## Sr2Ni3P4 (P-4m2), on the lattice of Ca2Ni3P4
HSE06 hybrid DFT results
density of states within about 0.2 eV of the Fermi level: 0.339 states/eV per atom